When Ru2CoPtNi2 (P4mm) is calculated with DFT-PBEsol, the elastic tensor component C44 is 174.8 GPa, the Hill-averaged Poisson ratio is 0.289, the vL (polycrystal) is 5.941 km s⁻¹, the transverse wave speed cT in a polycrystalline solid is 3.238 km s⁻¹ and the Debye temperature ΘD from the average sound velocity is 467.5 K. We ran SevenNet-0 (machine-learned potential) on CdCr2GeO6 (R3) (keeping the CdCr2SnO6 lattice) and found that its elastic tensor component C44 is 50.28 GPa, its Hill-averaged Poisson ratio is 0.302, its vL (polycrystal) is 6.038 km s⁻¹, its transverse wave speed cT in a polycrystalline solid is 3.215 km s⁻¹ and its Debye temperature ΘD from the average sound velocity is 471.6 K. When In3ScO6 (R-3) is calculated with MACE-MPA-0 (machine-learned potential), the elastic tensor component C44 is 63.33 GPa, the Hill-averaged Poisson ratio is 0.326, the vL (polycrystal) is 6.130 km s⁻¹, the transverse wave speed cT in a polycrystalline solid is 3.115 km s⁻¹ and the Debye temperature ΘD from the average sound velocity is 438.5 K. When YSc2As3 (I4/mmm) is calculated with PET-OMAD-S (machine-learned potential), the elastic tensor component C44 is 35.10 GPa, the Hill-averaged Poisson ratio is 0.255, the vL (polycrystal) is 5.401 km s⁻¹, the transverse wave speed cT in a polycrystalline solid is 3.099 km s⁻¹ and the Debye temperature ΘD from the average sound velocity is 369.9 K. When Co3Fe (P63/mmc) is calculated with PET-OMat-S (machine-learned potential), the elastic tensor component C44 is 59.39 GPa, the Hill-averaged Poisson ratio is 0.283, the vL (polycrystal) is 5.200 km s⁻¹, the transverse wave speed cT in a polycrystalline solid is 2.861 km s⁻¹ and the Debye temperature ΘD from the average sound velocity is 426.8 K. We ran PET-OMat-S (machine-learned potential) on Mo2Ir3Ni3 (P-6m2) and found that its elastic tensor component C44 is 107.2 GPa, its Hill-averaged Poisson ratio is 0.301, its vL (polycrystal) is 5.525 km s⁻¹, its transverse wave speed cT in a polycrystalline solid is 2.945 km s⁻¹ and its Debye temperature ΘD from the average sound velocity is 411.9 K. We ran EAM (force field) on Mo2Ag2NiAl3 (P4mm) and found that its elastic tensor component C44 is 45.34 GPa, its Hill-averaged Poisson ratio is 0.349, its vL (polycrystal) is 4.470 km s⁻¹, its transverse wave speed cT in a polycrystalline solid is 2.154 km s⁻¹ and its Debye temperature ΘD from the average sound velocity is 283.9 K. When Fr4ZnP2 (R-3m) is calculated with PET-MAD-S 1.6 (machine-learned potential), the elastic tensor component C44 is 8.75 GPa, the Hill-averaged Poisson ratio is 0.312, the vL (polycrystal) is 2.180 km s⁻¹, the transverse wave speed cT in a polycrystalline solid is 1.141 km s⁻¹ and the Debye temperature ΘD from the average sound velocity is 107.7 K. We ran MACE-MPA-0 (machine-learned potential) on CaRhFeP2 (I-4m2) and found that its elastic tensor component C44 is 54.21 GPa, its Hill-averaged Poisson ratio is 0.185, its vL (polycrystal) is 5.072 km s⁻¹, its transverse wave speed cT in a polycrystalline solid is 3.153 km s⁻¹ and its Debye temperature ΘD from the average sound velocity is 418.3 K. When Cd5BeS3Se3 (P3m1) is calculated with PET-MAD-S 1.6 (machine-learned potential), the elastic tensor component C44 is 14.74 GPa, the Hill-averaged Poisson ratio is 0.368, the vL (polycrystal) is 3.968 km s⁻¹, the transverse wave speed cT in a polycrystalline solid is 1.811 km s⁻¹ and the Debye temperature ΘD from the average sound velocity is 207.5 K. We ran SevenNet-0 (machine-learned potential) on Gd2Pd6In (P-3m1) and found that its elastic tensor component C44 is 7.88 GPa, its Hill-averaged Poisson ratio is 0.431, its vL (polycrystal) is 3.380 km s⁻¹, its transverse wave speed cT in a polycrystalline solid is 1.179 km s⁻¹ and its Debye temperature ΘD from the average sound velocity is 147.8 K. We ran PET-OMat-S (machine-learned potential) on HgZn3Se4 (P-4m2) and found that its elastic tensor component C44 is 32.41 GPa, its Hill-averaged Poisson ratio is 0.305, its vL (polycrystal) is 3.766 km s⁻¹, its transverse wave speed cT in a polycrystalline solid is 1.994 km s⁻¹ and its Debye temperature ΘD from the average sound velocity is 226.1 K. We ran MACE-MPA-0 (machine-learned potential) on Co5Cu2Ag7 (P4/mmm) and found that its elastic tensor component C44 is 66.55 GPa, its Hill-averaged Poisson ratio is 0.326, its vL (polycrystal) is 4.365 km s⁻¹, its transverse wave speed cT in a polycrystalline solid is 2.219 km s⁻¹ and its Debye temperature ΘD from the average sound velocity is 302.1 K. We ran DFT-PBEsol on AgScSe2 (P4_2/m) and found that its elastic tensor component C44 is -0.49 GPa. When TiCrIr6 (P4/mmm) is calculated with DFT-PBEsol, the elastic tensor component C44 is 277.1 GPa, the Hill-averaged Poisson ratio is 0.234, the vL (polycrystal) is 5.785 km s⁻¹, the transverse wave speed cT in a polycrystalline solid is 3.411 km s⁻¹ and the Debye temperature ΘD from the average sound velocity is 469.6 K. We ran PET-OMat-S (machine-learned potential) on LuIrSi3 (I4mm) and found that its elastic tensor component C44 is 51.51 GPa, its Hill-averaged Poisson ratio is 0.347, its vL (polycrystal) is 4.640 km s⁻¹, its transverse wave speed cT in a polycrystalline solid is 2.243 km s⁻¹ and its Debye temperature ΘD from the average sound velocity is 292.8 K.